Compound & Symmetry & Functional & Result \\
\hline
SnCaF4 & P4/mmm & HSE06 hybrid DFT & computed direct gap E_g^dir 5.04 eV; computed band-gap energy (incl. SOC) 4.51 eV; computed spin-orbit-corrected direct band-gap energy 5.01 eV \\
MnV3P6O24 & P1 & HSE06 hybrid DFT & computed direct gap E_g^dir 2.11 eV \\